First-principles data

We ran PBEsol on CoAu2Cu (C2/m) (+1% equibiaxial strain in (100)) and found that its N(E) within ~0.2 eV of EF is 1.029 states/eV per atom, its average Fermi velocity is 2.623 10⁵ m/s, its spin polarization near the Fermi level is -72.69 %, its maximum atom-resolved spin moment is 1.709 μB, its ΔE vs. the undeformed cell is 2.292 meV/atom and its mean in-plane stress σ∥ (positive = tensile) is 2.581 GPa.
When AlCu (P-6m2) (+2.4% (0001) biaxial strain, out-of-plane dimension fixed) is calculated with LDA, the N(E) within ~0.2 eV of EF is 0.261 states/eV per atom, the ΔE vs. the undeformed cell is 11.74 meV/atom and the mean in-plane stress σ∥ (positive = tensile) is 5.732 GPa.
When Si2CGe (P3m1) is calculated with LAK, the N(E) within ~0.2 eV of EF is 0.089 states/eV per atom.
When TaNb2CN2 (P3m1) is calculated with PBE, the N(E) within ~0.2 eV of EF is 0.397 states/eV per atom.
When TiAg (P4/nmm) (lattice parameters set to TiCu values) is calculated with PBE, the N(E) within ~0.2 eV of EF is 0.500 states/eV per atom.
We ran vdW-DF-cx on Mo2PtAg (Pmm2) (uniaxial ε_[010] = -3.6%, ε⊥ = 0) and found that its N(E) within ~0.2 eV of EF is 0.532 states/eV per atom.
When Mo2GeSi3 (Amm2) (ε_[100] = -0.8%, uniaxial) is calculated with PBEsol, the N(E) within ~0.2 eV of EF is 0.101 states/eV per atom, the ΔE vs. the undeformed cell is 1.226 meV/atom and the uniaxial stress (+ tensile, − compressive) is -3.499 GPa.
When TiHf3C3N (R3m) (-0.5% equibiaxial strain in (0001)) is calculated with PBEsol, the N(E) within ~0.2 eV of EF is 0.194 states/eV per atom, the ΔE vs. the undeformed cell is 1.095 meV/atom and the mean in-plane stress σ∥ (positive = tensile) is -2.935 GPa.
We ran PBEsol on IrCo3 (Cmmm) (-1.5% equibiaxial strain in (001)) and found that its N(E) within ~0.2 eV of EF is 1.387 states/eV per atom, its average Fermi velocity is 3.141 10⁵ m/s, its spin polarization near the Fermi level is -20.32 %, its maximum atom-resolved spin moment is 1.688 μB, its ΔE vs. the undeformed cell is 7.529 meV/atom and its mean in-plane stress σ∥ (positive = tensile) is -7.327 GPa.
When TaNb2W4Al (P4/mmm) (+3.6% equibiaxial strain in (110)) is calculated with PBE+SOC, the N(E) within ~0.2 eV of EF is 0.833 states/eV per atom.
We ran r2SCAN on Pd2SiGe (P21) (remark: doubtful: it relaxed to a cell whose proportions differ from the given one's by over 8%) and found that its N(E) within ~0.2 eV of EF is 0.260 states/eV per atom.
When InVP2Br2 (P-6m2) is calculated with vdW-DF-cx, the N(E) within ~0.2 eV of EF is 0.588 states/eV per atom.
When PtNi3GeSi3 (Pm) (ε_[100] = +3%, uniaxial) is calculated with PBEsol, the N(E) within ~0.2 eV of EF is 0.292 states/eV per atom and the uniaxial stress (+ tensile, − compressive) is 5.187 GPa.
When MnCoPd (P3m1) is calculated with PBE, the N(E) within ~0.2 eV of EF is 1.249 states/eV per atom, the average Fermi velocity is 2.428 10⁵ m/s, the spin polarization near the Fermi level is -56.62 % and the maximum atom-resolved spin moment is 3.495 μB.
When perovskite EuTiO3 (Pm-3m) is calculated with SCAN (remark: doubtful), the N(E) within ~0.2 eV of EF is 0.564 states/eV per atom and the spin polarization near the Fermi level is 74.09 %.
We ran RPBE on In2PSb (P-4m2) and found that its N(E) within ~0.2 eV of EF is 0.403 states/eV per atom.
We ran WC on FeNiB (Fmmm) (-2% biaxial strain in the (010) plane) and found that its N(E) within ~0.2 eV of EF is 0.832 states/eV per atom, its spin polarization near the Fermi level is -10.00 % and its maximum atom-resolved spin moment is 1.675 μB.
We ran PBE on NbBGe2 (R3m) and found that its N(E) within ~0.2 eV of EF is 0.324 states/eV per atom and its average Fermi velocity is 6.650 10⁵ m/s.
We ran PBE on PdSn4 (Ccce) and found that its N(E) within ~0.2 eV of EF is 0.336 states/eV per atom.
We ran optB88-vdW on TaB2 (P6/mmm) (lattice parameters set to VB2 values) and found that its N(E) within ~0.2 eV of EF is 0.267 states/eV per atom and its average Fermi velocity is 10.20 10⁵ m/s.
We ran PBEsol on L10 PtPd (P4/mmm) and found that its N(E) within ~0.2 eV of EF is 1.834 states/eV per atom and its average Fermi velocity is 3.355 10⁵ m/s.
When W2Mo (P-3m1) (-1.5% biaxial strain in the (0001) plane) is calculated with WC, the N(E) within ~0.2 eV of EF is 0.494 states/eV per atom and the average Fermi velocity is 8.101 10⁵ m/s.
When CaCu5-type YCu5 (P6/mmm) (-1% biaxial strain in the (0001) plane) is calculated with r2SCAN (remark: doubtful: the average over energy may be far from the value at the Fermi level itself, and can even change the other way), the N(E) within ~0.2 eV of EF is 0.505 states/eV per atom.
We ran PBEsol on AgIn (P-6m2) (+4.5% biaxial strain in the (0001) plane, other dimensions held) and found that its N(E) within ~0.2 eV of EF is 0.327 states/eV per atom, its average Fermi velocity is 11.16 10⁵ m/s, its ΔE vs. the undeformed cell is 32.43 meV/atom and its mean in-plane stress σ∥ (positive = tensile) is 4.948 GPa.